According to RPBE, a niobium adatom on platinum (100) (remark: the same calculation in r2SCAN+rVV10 missed its lab check on barriers; the adatom is metastable, as it's lower once it enters or rearranges the surface) has a hopping diffusion barrier in the easiest direction of 1.751 eV and a barrier for exchange with a surface atom of 0.158 eV.

According to GGA-PBEsol, a bismuth adatom on rhodium (100) (remark: the same calculation in r2SCAN+rVV10 missed its lab check on barriers) has a hopping diffusion barrier in the easiest direction of 0.901 eV.

According to RPBE, an iron adatom on copper (100) (remark: the same calculation in r2SCAN+rVV10 missed its lab check on barriers) has a hopping diffusion barrier in the easiest direction of 0.524 eV and a barrier for exchange with a surface atom of 0.612 eV.

According to r2SCAN+rVV10, a zinc adatom on hafnium (0001) (remark: this method missed its lab check on barriers; the slab's magnetism may be an artefact) has a hopping diffusion barrier in the easiest direction of 0.230 eV.

According to RPBE, a single W atom adsorbed on the Mo(110) surface at a biaxial tensile strain of 1.5% (remark: not checked against measurements) has a hopping diffusion barrier in the easiest direction of 0.686 eV.

At the RPBE level, a single P adatom on Ag(111) (remark: the same calculation in r2SCAN+rVV10 missed its lab check on barriers) shows a hopping diffusion barrier in the easiest direction of 0.110 eV.

According to GGA-PBEsol, a single Co adatom on the Al(111) surface whose outermost layer is one-quarter Sn (remark: not checked against measurements; the adatom is metastable, as it's lower once it enters or rearranges the surface; it may sink or react before it hops; functionals disagree on its spin; the added element's arrangement is assumed) has a hopping diffusion barrier in the easiest direction of 0.723 eV and a barrier for exchange with a surface atom of 0.309 eV.

According to rev-vdW-DF2, a single Au adatom on bare monoclinic HfO2(-111) (remark: the same calculation in r2SCAN+rVV10 missed its lab check on barriers) has a hopping diffusion barrier in the easiest direction of 0.316 eV and a hopping diffusion barrier in the second easiest direction of 0.405 eV.